Simulation summary

The etch step (*Ge)GeF3 + H2O(g) → *GeH + GeF3(OH)(g) (H2O breaking the last Ge-Ge back bond; once the site has reacted with 2 F2) on Ge(111):F (1 F per top Ge) (1.25 nm² surface cell) was studied in transition-state theory on rev-vdW-DF2//r²SCAN+rVV10 (remark: r2SCAN+rVV10 missed its lab check on barriers; a higher saddle may lie on the way; an adsorbed atom starts beneath the surface; other bonds change too), where its common logarithm of the rate in s⁻¹ per empty site for crossing the barrier from the gas at 1 Torr and 25 °C equals 0.5, its common logarithm of the rate in s⁻¹ per empty site for crossing the barrier from the gas at 1 Torr and 250 °C equals 1.1, its common logarithm of the rate in s⁻¹ per empty site for crossing the barrier from the gas at 1 Torr and 600 °C equals 1.5, its log10 k (k in s⁻¹, reaction from the adsorbed state, 25 °C) equals 2.1, its log10 k (k in s⁻¹, reaction from the adsorbed state, 250 °C) equals 7.1 and its log10 k (k in s⁻¹, reaction from the adsorbed state, 600 °C) equals 9.8.
The etch step (*N)2(*NH)SiF + COF2(g) → (*N)2SiF2 + *NH(COF) (COF2 breaking the Si-N back bond (to *NH)) on amorphous Si3N4 surface with 4.3 F/nm² and 4.3 NH/nm² (Si site with initial bond lengths Si-F 1.59 Å and Si-N 1.69, 1.80, 1.84 Å, breaking the 1.69 Å bond, 1.16 nm² cell) was studied in transition-state theory on rev-vdW-DF2//r²SCAN+rVV10 (remark: r2SCAN+rVV10 missed its lab check on barriers; its edge-sharing tetrahedra may be unusually reactive; one patch of a glass that a learned potential made; one site of one small amorphous model; the path runs on past a lower adduct; the surface is metastable, as it has a lower form), where its common logarithm of the rate in s⁻¹ per empty site for crossing the barrier from the gas at 1 Torr and 25 °C equals -23.5, its common logarithm of the rate in s⁻¹ per empty site for crossing the barrier from the gas at 1 Torr and 250 °C equals -13.3, its common logarithm of the rate in s⁻¹ per empty site for crossing the barrier from the gas at 1 Torr and 600 °C equals -7.7, its log10 k (k in s⁻¹, reaction from the adsorbed state, 25 °C) equals -17.9, its log10 k (k in s⁻¹, reaction from the adsorbed state, 250 °C) equals -5.7 and its log10 k (k in s⁻¹, reaction from the adsorbed state, 600 °C) equals 0.8.
The etch step (*O)Si(OH)3 + H2O(g) → *OH + Si(OH)4(g) (H2O breaking the last Si-O back bond, with a neighbouring group of the surface as the proton's relay; once the site has reacted with 2 H2O) on low quartz SiO2(10-10) with 7.6 vicinal silanols per square nanometre (1.31 nm² surface cell) was studied in transition-state theory on HSE06-D3(BJ)//r²SCAN+rVV10 with a ωB97M-V cluster correction (remark: r2SCAN+rVV10 missed its lab check on barriers), where its common logarithm of the rate in s⁻¹ per empty site for crossing the barrier from the gas at 1 Torr and 250 °C equals -11.6, its common logarithm of the rate in s⁻¹ per empty site for crossing the barrier from the gas at 1 Torr and 600 °C equals -6.4, its log10 k (k in s⁻¹, reaction from the adsorbed state, 25 °C) equals -21.4, its log10 k (k in s⁻¹, reaction from the adsorbed state, 250 °C) equals -6.9 and its log10 k (k in s⁻¹, reaction from the adsorbed state, 600 °C) equals 0.8.
Within transition-state theory on rev-vdW-DF2//r²SCAN+rVV10, the ligand transfer F* + TiCl4 → Cl* + TiFCl3, which hands Cl to a top La atom (originally bonded to 9 F; already with 1 Cl in place of as many F) on (0001) facet of LaF3 (1.33 nm² surface cell) (remark: r2SCAN+rVV10 missed its lab check on barriers; a lower path may exist; other bonds change too; the products lie above the transition state) is found to have a log10 of the pseudo-first-order rate constant in s⁻¹ per free site, from the gas at 1 Torr and 250 °C of 4.2, a log10 of the pseudo-first-order rate constant in s⁻¹ per free site, from the gas at 1 Torr and 350 °C of 3.6, a log10 of the surface reaction rate constant in s⁻¹ at 150 °C, from the adsorbed state of 6.3, a log10 of the surface reaction rate constant in s⁻¹ at 250 °C, from the adsorbed state of 7.5 and a log10 of the surface reaction rate constant in s⁻¹ at 350 °C, from the adsorbed state of 8.2.
Within transition-state theory on HSE06-D3(BJ)//r²SCAN+rVV10 with a ωB97M-V cluster correction, the reaction SiH3Cl(g) → SiH2Cl* + H* (dissociative adsorption) at the two atoms of the upper terrace's last dimer (bare Si and bare Si) on otherwise H-covered Si(001)-2×1 with rebonded SB steps (4.73 nm² cell) (remark: r2SCAN+rVV10 missed its lab check on barriers) is found to have a lg(r/s⁻¹) per free surface site, gas → TS, 1 Torr, 400 °C of 1.6, a lg(r/s⁻¹) per free surface site, gas → TS, 1 Torr, 600 °C of 1.7, a lg(r/s⁻¹) per free surface site, gas → TS, 1 Torr, 800 °C of 1.8, a lg(r/s⁻¹) per free surface site, gas → TS, 1 Torr, 1000 °C of 1.9, a log10 of the surface reaction rate constant in s⁻¹, starting from the adsorbed state, at 400 °C of 8.6 and a log10 of the surface reaction rate constant in s⁻¹, starting from the adsorbed state, at 600 °C of 9.1.
The reaction O-AlMe(OiPr)* + H2O → O-Al(OH)(OiPr)* + CH4 (co-reactant's ligand exchange; following O-H* + AlMe2(OiPr) → O-AlMe(OiPr)* + CH4; the grafted Al is bonded to one O and one OH of the surface) on hydroxylated monoclinic HfO2(-111), with 2.3 terminal OH and 2.3 bridging OH per nm² (1.31 nm² cell) was studied in transition-state theory on ωB97M-V//r²SCAN+rVV10 (remark: r2SCAN+rVV10 missed its lab check on barriers; a higher saddle may lie on the way; the barrier may be largely the molecule's release from another site), where its lg(r/s⁻¹) per free surface site, gas → TS, 1 Torr, 400 °C equals -2.7, its log10 of the surface reaction rate constant in s⁻¹, starting from the adsorbed state, at 100 °C equals -12.5, its log10 of the surface reaction rate constant in s⁻¹, starting from the adsorbed state, at 200 °C equals -7.2, its log10 of the surface reaction rate constant in s⁻¹, starting from the adsorbed state, at 300 °C equals -3.8 and its log10 of the surface reaction rate constant in s⁻¹, starting from the adsorbed state, at 400 °C equals -1.3.
Within transition-state theory on rev-vdW-DF2//r²SCAN+rVV10, the reaction PH3(g) → PH2* + H* (dissociative adsorption) at the two atoms of one dimer (bare C and bare C) on otherwise H-covered diamond(001)-2×1 (1.01 nm² surface cell) (remark: r2SCAN+rVV10 missed its lab check on barriers; a lower path may exist) is found to have a lg(r/s⁻¹) per free surface site, gas → TS, 1 Torr, 700 °C of 3.3, a lg(r/s⁻¹) per free surface site, gas → TS, 1 Torr, 900 °C of 3.5 and a lg(r/s⁻¹) per free surface site, gas → TS, 1 Torr, 1100 °C of 3.6.
The ligand transfer F* + SiHCl(CH3)2 → Cl* + SiHF(CH3)2, which hands Cl to a top Al atom (originally bonded to 5 F) on α-AlF3(11-20) (1.39 nm² cell) was studied in transition-state theory on r²SCAN+rVV10 (remark: this method missed its lab check on barriers; a lower path may exist; the products lie above the transition state), where its log10 of the pseudo-first-order rate constant in s⁻¹ per free site, from the gas at 1 Torr and 150 °C equals 2.2, its log10 of the pseudo-first-order rate constant in s⁻¹ per free site, from the gas at 1 Torr and 250 °C equals 1.8, its log10 of the pseudo-first-order rate constant in s⁻¹ per free site, from the gas at 1 Torr and 350 °C equals 1.5, its log10 of the surface reaction rate constant in s⁻¹ at 150 °C, from the adsorbed state equals 3.3, its log10 of the surface reaction rate constant in s⁻¹ at 250 °C, from the adsorbed state equals 5.0 and its log10 of the surface reaction rate constant in s⁻¹ at 350 °C, from the adsorbed state equals 6.2.
Within transition-state theory on HSE06-D3(BJ)//r²SCAN+rVV10, the etch step HF(g) → F (on 1 Zn) + H (on 1 S), with the surface's Zn-S parted (HF splitting its H-F bond, starting over Zn and S) on bare zinc-blende ZnS(110) (1.22 nm² cell) (remark: not checked against measurements) is found to have a log10 of the pseudo-first-order rate constant in s⁻¹ per free site, from the gas at 1 Torr and 25 °C of -3.6, a log10 of the pseudo-first-order rate constant in s⁻¹ per free site, from the gas at 1 Torr and 250 °C of -0.9, a log10 of the pseudo-first-order rate constant in s⁻¹ per free site, from the gas at 1 Torr and 600 °C of 0.7, a log10 of the surface reaction rate constant in s⁻¹ at 25 °C, from the adsorbed state of -2.7, a log10 of the surface reaction rate constant in s⁻¹ at 250 °C, from the adsorbed state of 3.9 and a log10 of the surface reaction rate constant in s⁻¹ at 600 °C, from the adsorbed state of 7.4.